formula	case	functional	remark	energy of the parent bulk crystal relative to the bulk monoclinic (P21/c) phase [meV per cation]
slab model of the tetragonal HfO₂ (100) surface (P42/nmc, free-standing, 6 cation layers)	Miller indices referred to a 3.6 × 3.6 × 5.2 Å cell, clean surface	one-shot HSE06 on r2SCAN+rVV10 orbitals and geometries	not checked against measurements	155.5
slab model of the orthorhombic Pbcn ZrO₂ (111) surface (free-standing, 2 cation layers)	Miller indices referred to a 5.0 × 5.6 × 5.2 Å cell, clean surface	one-shot HSE06 on r2SCAN+rVV10 orbitals and geometries	not checked against measurements	108.6
a free-standing (100) film of 6 cation layers cut from polar orthorhombic (Pca21) Hf0.5Zr0.5O2	polar axis c, Hf and Zr in alternate planes, in-plane lattice relaxed, with areas as cut, bare, faces named by its polarization as cut	LDA on r2SCAN+rVV10 geometries	not checked against measurements	43.3